Computed values

Q: What does HSE06 hybrid DFT give for Ba3In2O5I2 [I4/mmm]?
A: The calculated least direct gap is 2.62 eV.

Task: estimate the HSE06 hybrid DFT result for YAgPo2 [P-421m].
Answer: calculated least direct gap 0.96 eV

Q: What does HSE06 hybrid DFT give for In2O(PO4) [P-1]?
A: The calculated least direct gap is 3.72 eV.

Q: What does HSE06 hybrid DFT give for ε-Tm2S3 (remark: 4f levels left out)?
A: The calculated least direct gap is 3.74 eV.

Q: What does r²SCAN+rVV10 give for CsLaCdS3 [Cmcm]?
A: The calculated least direct gap is 3.07 eV.

Q: What does HSE06 hybrid DFT give for Na3Ag3Bi2 [R-3m]?
A: The calculated least direct gap is 0.70 eV.

Q: What does HSE06 hybrid DFT give for NaSi2N3 [Cmc21]?
A: The calculated least direct gap is 5.83 eV.

Task: estimate the r²SCAN+rVV10 result for KLaBe3O5 [P3].
Answer: calculated least direct gap 3.64 eV

Q: What does HSE06 hybrid DFT give for HgBe2F6 [C2/c]?
A: The calculated least direct gap is 5.53 eV.

Task: estimate the PBE0 result for ScAlO3 perovskite.
Answer: calculated least direct gap 7.55 eV and density 4.31 g/cm³
Measurements on it find a density of 4.28 g/cm³ (perovskite).

Q: What does HSE06 hybrid DFT give for TmAgSe2 [P212121] (remark: 4f levels left out)?
A: The calculated least direct gap is 2.02 eV.

Task: estimate the r²SCAN+rVV10 result for Li3BiHS4 [P-6m2].
Answer: calculated least direct gap 1.41 eV

Q: What does r²SCAN+rVV10 give for BaMg2I6 [P-31m]?
A: The calculated least direct gap is 4.02 eV.

Q: What does HSE06 hybrid DFT give for K2Al2Si3O10 [Fdd2]?
A: The calculated least direct gap is 6.52 eV.

Task: estimate the HSE06 hybrid DFT result for InAsO4 [I41/amd].
Answer: calculated least direct gap 3.93 eV

Task: estimate the HSE06 hybrid DFT result for Tl3GaS3 [P-1].
Answer: calculated least direct gap 1.98 eV